Crystal; Symmetry; System; Theory; Remark; Result
Ta₃Mo; No. 129; -; HSE12s; -; near-Fermi-level density of states (DOS, window half-width ≈ 0.2 eV) 0.980 states/eV per atom
Fe₂PtPdNi₂; No. 123; -; HSE06; -; "near-Fermi-level density of states (DOS, window half-width ≈ 0.2 eV) 0.355 states/eV per atom; spin polarisation of the electronic states near the Fermi level -40.36 %; largest atomic spin magnetic moment 3.498 μ_B"
Ba₃Mg₄La; No. 123; -; optB88-vdW; -; near-Fermi-level density of states (DOS, window half-width ≈ 0.2 eV) 0.832 states/eV per atom
CaY₂Te₃(11-20) surface; No. 164; film 4.4 angstroms in thickness; PBEsol; -; near-Fermi-level density of states (DOS, window half-width ≈ 0.2 eV) 0.614 states/eV per atom
HfPdAu₂(001) surface; No. 59; film 15.0 angstroms in thickness; HISS; -; near-Fermi-level density of states (DOS, window half-width ≈ 0.2 eV) 0.384 states/eV per atom
NbAsSe₅; No. 11; two-dimensional structure, thickness 1 layer; r²SCAN+D3(BJ); -; near-Fermi-level density of states (DOS, window half-width ≈ 0.2 eV) 0.362 states/eV per atom
Y₂NO(11-20) surface; No. 166; film 10.2 angstroms in thickness; HSE06; -; near-Fermi-level density of states (DOS, window half-width ≈ 0.2 eV) 0.232 states/eV per atom
Rh(0001) surface; No. 166; film 4.4 angstroms in thickness; HSE06; -; near-Fermi-level density of states (DOS, window half-width ≈ 0.2 eV) 0.713 states/eV per atom
MnPdTe4; C2/m; (010) surface, 6.0 Å film; r2SCAN; -; "near-Fermi-level density of states (DOS, window half-width ≈ 0.2 eV) 0.412 states/eV per atom; spin polarisation of the electronic states near the Fermi level 36.06 %; largest atomic spin magnetic moment 4.327 μ_B"
CoCuSnBi(11-20) surface; No. 156; film 8.1 angstroms in thickness; BEEF-vdW; -; near-Fermi-level density of states (DOS, window half-width ≈ 0.2 eV) 0.884 states/eV per atom
BaGa; No. 194; -; LDA+SOC; -; near-Fermi-level density of states (DOS, window half-width ≈ 0.2 eV) 1.062 states/eV per atom
TiVSnS₆; No. 146; -; vdW-DF3-opt1; -; near-Fermi-level density of states (DOS, window half-width ≈ 0.2 eV) 0.301 states/eV per atom
Mg₂Si(100) surface; No. 129; film 4.1 angstroms in thickness; PBEsol; -; near-Fermi-level density of states (DOS, window half-width ≈ 0.2 eV) 0.210 states/eV per atom
WMoPt4; P4/mmm; (110) surface, 5.8 Å film; rev-vdW-DF2; -; near-Fermi-level density of states (DOS, window half-width ≈ 0.2 eV) 0.983 states/eV per atom
Ba₂Au₂Sn; No. 71; -; PBEsol; -; "near-Fermi-level density of states (DOS, window half-width ≈ 0.2 eV) 0.337 states/eV per atom; Hill shear modulus 19.52 GPa; Hill Young's modulus EH 51.60 GPa; Hill-averaged Poisson ratio 0.322; longitudinal sound speed in the polycrystalline material 2.875 km/s; transverse sound velocity vt of the polycrystalline aggregate 1.473 km/s"
LaCoAs₂(101) surface; No. 129; film 10.9 angstroms in thickness; PBEsol; -; "near-Fermi-level density of states (DOS, window half-width ≈ 0.2 eV) 0.600 states/eV per atom; largest atomic spin magnetic moment 0.000 μ_B"
Ti₄TaN₄(100) surface; No. 87; film 6.6 angstroms in thickness; r2SCAN; -; near-Fermi-level density of states (DOS, window half-width ≈ 0.2 eV) 0.479 states/eV per atom
Ti₃MoRh₂(110) surface; No. 123; film 6.6 angstroms in thickness; HSE06; -; near-Fermi-level density of states (DOS, window half-width ≈ 0.2 eV) 0.668 states/eV per atom
Ta₃Pd(100) surface; No. 65; film 8.6 angstroms in thickness; r2SCAN; -; near-Fermi-level density of states (DOS, window half-width ≈ 0.2 eV) 0.969 states/eV per atom
Sc₃Hf₂N₄(001) surface; No. 12; film 13.4 angstroms in thickness; HSE06; -; near-Fermi-level density of states (DOS, window half-width ≈ 0.2 eV) 0.374 states/eV per atom
Zr₂ZnAl(010) surface; No. 38; film 5.0 angstroms in thickness; PBEsol; -; near-Fermi-level density of states (DOS, window half-width ≈ 0.2 eV) 1.231 states/eV per atom
Hf3SiN; -; (110) film, about 10 Å thick (on the ordered crystal's own axes), with Zr for the outermost Hf; r2SCAN; -; near-Fermi-level density of states (DOS, window half-width ≈ 0.2 eV) 0.748 states/eV per atom
Hf₂VC₃(110) surface; No. 139; film 4.5 angstroms in thickness; r2SCAN; -; near-Fermi-level density of states (DOS, window half-width ≈ 0.2 eV) 0.349 states/eV per atom
TiRhPtZn(100) surface; No. 119; film 6.0 angstroms in thickness; AM05; -; near-Fermi-level density of states (DOS, window half-width ≈ 0.2 eV) 0.867 states/eV per atom
Y₂SbTe; No. 166; -; r²SCAN-L; -; "near-Fermi-level density of states (DOS, window half-width ≈ 0.2 eV) 0.429 states/eV per atom; average Fermi velocity 6.187 10⁵ m/s"
Pd₃CuGa₂(110) surface; No. 123; film 8.8 angstroms in thickness; HSE06; -; near-Fermi-level density of states (DOS, window half-width ≈ 0.2 eV) 0.295 states/eV per atom
BaCuSn(010) surface; No. 12; film 8.7 angstroms in thickness; r2SCAN; -; near-Fermi-level density of states (DOS, window half-width ≈ 0.2 eV) 0.412 states/eV per atom
PtAg₅(110) surface; No. 123; film 6.0 angstroms in thickness; r²SCAN+SOC; doubtful; near-Fermi-level density of states (DOS, window half-width ≈ 0.2 eV) 0.426 states/eV per atom
PtAu₃(11-20) surface; No. 187; film 4.2 angstroms in thickness; HSE06; doubtful; near-Fermi-level density of states (DOS, window half-width ≈ 0.2 eV) 0.457 states/eV per atom
FeCo₃Pd₂; No. 164; -; r²SCAN+rVV10; -; "near-Fermi-level density of states (DOS, window half-width ≈ 0.2 eV) 0.773 states/eV per atom; spin polarisation of the electronic states near the Fermi level -64.87 %; largest atomic spin magnetic moment 2.996 μ_B"
ScAlGe(100) surface; No. 63; film 7.9 angstroms in thickness; HSE06; -; near-Fermi-level density of states (DOS, window half-width ≈ 0.2 eV) 0.294 states/eV per atom
Ca₂NiCu; No. 160; -; LDA; -; near-Fermi-level density of states (DOS, window half-width ≈ 0.2 eV) 0.690 states/eV per atom